First-principles data

Task: estimate the rev-vdW-DF2 result for Zr3ScAu4 [I4mm] (remark: doubtful: it includes the strain energy of another functional's geometry).
Answer: enthalpy of mixing ΔH_mix from the P4/nmm end members ZrAu and ScAu 10.41 meV atom⁻¹

Task: estimate the PBEsol result for ZrScAu₂ [P4mm, no. 99] (remark: doubtful: the cell and its end members may not have kept one structure).
Answer: enthalpy of mixing ΔH_mix from the P4/nmm end members ZrAu and ScAu 39.96 meV atom⁻¹

Q: What does revTPSS give for ZrSc₃Au₄ [I4mm, no. 107] (remark: doubtful: it includes the strain energy of another functional's geometry)?
A: The enthalpy of mixing ΔH_mix from the P4/nmm end members ZrAu and ScAu is 31.55 meV atom⁻¹.